First-principles data

Calculations on the surface reaction Ir(CH₂CHCH₂)₃(ads) + O(ads) → Ir(CH₂CHCH₂)₂(CH₂CHCH)(ads) + OH(ads) on Ir(100) with RPBE//rev-vdW-DF2 (remark: this method puts whole depositions too far uphill) yield an energy of reaction with all species adsorbed separately of -2.76 eV.
Calculations on the reaction Ni(tmeda)Cl* + AlH(CH3)2Cl* → NiH(tmeda)Cl* + Al(CH3)2Cl* on Al-terminated NiAl(100) (tmeda: tetramethylethylenediamine) with RPBE//rev-vdW-DF2 (remark: this method puts whole depositions too far uphill; a bond is so stretched that an adsorbate may be little more than its pieces) yield an energy of reaction with all species adsorbed separately of -0.21 eV.